When an O atom (bonded to 1 In, 1 Ga and 1 Zn; 3.67 Å from the defect) at an O vacancy holding one H (charge -1; as H on metal; the missing O was bonded to 1 In, 2 Ga and 1 Zn; nearest metals Zn at 1.8 Å, Ga at 2.2 Å, Ga at 2.4 Å, In at 2.5 Å and Ga at 2.9 Å) in am-InGaZnO$_{4}$ is calculated with DFT (r2SCAN) (remark: not checked against measurements; a learned potential made the glass; it may ionize in a larger cell; metals trap two of the electrons, and in HSE06 such forms are almost never as stable as charge +1; includes a lasting rearrangement of the glass; without the cell's charged background, about 0.2 eV higher per unit of positive charge; with the core hole its sign may differ), the initial-state O 1s binding-energy shift (relative to its element's mean in the defect-free film) is 0.03 eV and the initial-state O 1s binding-energy shift (relative to the same atom without the defect) is 0.15 eV. When an O atom (bonded to 4 Ga; 3.80 Å from the defect) at interstitial H (charge -1; as a hydroxyl; nearest metals Ga at 2.5 Å, Ga at 2.6 Å, Ga at 2.6 Å, Ga at 2.7 Å and Ga at 3.0 Å) in am-Ga$_{2}$O$_{3}$ is calculated with DFT (r2SCAN) (remark: not checked against measurements; a learned potential made the glass; metals trap two of the electrons, and in HSE06 such forms are almost never as stable as charge +1; without the cell's charged background, about 0.2 eV higher per unit of positive charge; with the core hole its sign may differ), the initial-state O 1s binding-energy shift (relative to its element's mean in the defect-free film) is 0.24 eV and the initial-state O 1s binding-energy shift (relative to the same atom without the defect) is -0.15 eV. We ran DFT (r2SCAN) on an O atom (bonded to 1 Ga and 3 Zn; 2.92 Å from the defect) at an O vacancy holding one H (charge -1; as H on metal; the missing O was bonded to 1 Ga and 2 Zn; nearest metals Zn at 1.6 Å, Zn at 1.7 Å, Zn at 2.1 Å, Zn at 2.2 Å and Zn at 3.3 Å) in amorphous In-Ga-Zn oxide (In:Ga:Zn = 1:1:4) (remark: not checked against measurements; a learned potential made the glass; it may ionize in a larger cell; metals trap two of the electrons, and in HSE06 such forms are almost never as stable as charge +1; includes a lasting rearrangement of the glass; without the cell's charged background, about 0.2 eV higher per unit of positive charge; with the core hole its sign may differ) and found that its initial-state O 1s binding-energy shift (relative to its element's mean in the defect-free film) is 0.31 eV and its initial-state O 1s binding-energy shift (relative to the same atom without the defect) is 0.04 eV. We ran DFT (r2SCAN) on an O atom (neighbours Ga at 1.82 Å (which has 4 O), Zn at 1.93 Å (4 O), In at 2.04 Å (5 O)) in non-crystalline In–Ga–Zn oxide with [In]:[Ga]:[Zn] = 1:1:2 (quenched sample no. 5, free of defects) (remark: not checked against measurements; a learned potential made the glass) and found that its initial-state O 1s binding-energy shift (relative to its element's mean in the defect-free film) is -0.56 eV. We ran DFT (r2SCAN) on an O atom (bonded to 2 Ga and 1 Zn; 3.24 Å from the defect) at an O vacancy (charge +2; the missing O was bonded to 2 In and 1 Ga; nearest metals Ga at 2.4 Å, In at 2.6 Å, Ga at 3.2 Å, In at 3.3 Å and Zn at 3.4 Å) in non-crystalline In–Ga–Zn oxide with [In]:[Ga]:[Zn] = 3:1:2 (remark: not checked against measurements; a learned potential made the glass; without the cell's charged background, about 0.2 eV higher per unit of positive charge; with the core hole its sign may differ) and found that its initial-state O 1s binding-energy shift (relative to its element's mean in the defect-free film) is 0.43 eV and its initial-state O 1s binding-energy shift (relative to the same atom without the defect) is 0.33 eV. When an O atom (bonded to 1 Ga and 3 Zn; 3.37 Å from the defect) at interstitial H (charge -1; as H on metal; nearest metals Zn at 1.6 Å, Zn at 2.7 Å, Zn at 2.8 Å, Zn at 3.0 Å and Zn at 3.2 Å) in a-GaZnO (Ga:Zn = 1:5) is calculated with DFT (r2SCAN) (remark: not checked against measurements; a learned potential made the glass; usually not the lowest form at this charge; includes a lasting rearrangement of the glass; without the cell's charged background, about 0.2 eV higher per unit of positive charge; with the core hole its sign may differ), the initial-state O 1s binding-energy shift (relative to its element's mean in the defect-free film) is 0.03 eV and the initial-state O 1s binding-energy shift (relative to the same atom without the defect) is 0.12 eV. We ran DFT (r2SCAN) on an O atom (bonded to 3 In; 2.93 Å from the defect) at interstitial H (charge -1; as H on metal; nearest metals In at 1.9 Å, Zn at 1.9 Å, Zn at 3.0 Å, In at 3.1 Å and In at 3.3 Å) in amorphous In-Ga-Zn oxide (In:Ga:Zn = 5:1:6) (remark: not checked against measurements; a learned potential made the glass; usually not the lowest form at this charge; without the cell's charged background, about 0.2 eV higher per unit of positive charge; with the core hole its sign may differ) and found that its initial-state O 1s binding-energy shift (relative to its element's mean in the defect-free film) is -0.15 eV and its initial-state O 1s binding-energy shift (relative to the same atom without the defect) is -0.10 eV. When an O atom (bonded to 2 In and 2 Zn; 3.95 Å from the defect) at an O vacancy holding one H (charge +1; as H on metal; the missing O was bonded to 2 In and 2 Zn; nearest metals In at 2.1 Å, Zn at 2.2 Å, Zn at 2.6 Å, In at 2.6 Å and Zn at 3.3 Å) in amorphous In-Zn oxide (In:Zn = 2:1) is calculated with DFT (r2SCAN) (remark: not checked against measurements; a learned potential made the glass; without the cell's charged background, about 0.2 eV higher per unit of positive charge; with the core hole its sign may differ), the initial-state O 1s binding-energy shift (relative to its element's mean in the defect-free film) is 0.46 eV and the initial-state O 1s binding-energy shift (relative to the same atom without the defect) is 0.21 eV. When an O atom (bonded to 3 Ga; 2.73 Å from the defect) at an O vacancy holding one H (charge -1; as H on metal; the missing O was bonded to 1 In, 1 Ga and 1 Zn; nearest metals Zn at 1.8 Å, In at 2.3 Å, Ga at 2.8 Å, Zn at 3.2 Å and Ga at 3.5 Å) in non-crystalline In–Ga–Zn oxide with [In]:[Ga]:[Zn] = 1:3:2 is calculated with DFT (r2SCAN) (remark: not checked against measurements; a learned potential made the glass; metals trap two of the electrons, and in HSE06 such forms are almost never as stable as charge +1; includes a lasting rearrangement of the glass; without the cell's charged background, about 0.2 eV higher per unit of positive charge; with the core hole its sign may differ), the initial-state O 1s binding-energy shift (relative to its element's mean in the defect-free film) is 0.91 eV and the initial-state O 1s binding-energy shift (relative to the same atom without the defect) is 0.21 eV. We ran DFT (r2SCAN) on an O atom (bonded to 3 Ga; 2.73 Å from the defect) at interstitial H (charge -1; as H on metal; nearest metals Ga at 1.6 Å, Ga at 2.1 Å, Ga at 3.0 Å, Ga at 3.1 Å and Zn at 3.3 Å) in a-GaZnO (Ga:Zn = 5:1) (remark: not checked against measurements; a learned potential made the glass; usually not the lowest form at this charge; includes a lasting rearrangement of the glass; without the cell's charged background, about 0.2 eV higher per unit of positive charge; with the core hole its sign may differ) and found that its initial-state O 1s binding-energy shift (relative to its element's mean in the defect-free film) is 0.49 eV and its initial-state O 1s binding-energy shift (relative to the same atom without the defect) is 0.02 eV. We ran DFT (r2SCAN) on an O atom (bonded to 2 Ga and 1 Zn; 3.26 Å from the defect) (the higher in shift of 2 such) at an O vacancy (charge +2; the missing O was bonded to 3 Ga; nearest metals Ga at 2.4 Å, Ga at 2.5 Å, Ga at 2.6 Å, Ga at 2.8 Å and Zn at 3.0 Å) in amorphous Ga-Zn oxide (Ga:Zn = 2:1) (remark: not checked against measurements; a learned potential made the glass; includes a lasting rearrangement of the glass; without the cell's charged background, about 0.2 eV higher per unit of positive charge; with the core hole its sign may differ) and found that its initial-state O 1s binding-energy shift (relative to its element's mean in the defect-free film) is -0.46 eV and its initial-state O 1s binding-energy shift (relative to the same atom without the defect) is 0.01 eV. When an O atom (of a hydroxyl; neighbours In at 2.16 Å (which has 6 O), In at 2.16 Å (6 O), Zn at 2.39 Å (5 O); H at 0.985 Å; 0.98 Å from the defect) at interstitial H (charge +1; as a hydroxyl; nearest metals Zn at 2.2 Å, In at 2.5 Å, In at 2.6 Å, In at 2.7 Å and In at 2.9 Å) in amorphous In-Ga-Zn oxide (In:Ga:Zn = 10:1:1) is calculated with DFT (r2SCAN) (remark: not checked against measurements; a learned potential made the glass; without the cell's charged background, about 0.2 eV higher per unit of positive charge; with the core hole its sign may differ), the initial-state O 1s binding-energy shift (relative to its element's mean in the defect-free film) is 0.35 eV and the initial-state O 1s binding-energy shift (relative to the same atom without the defect) is 1.04 eV.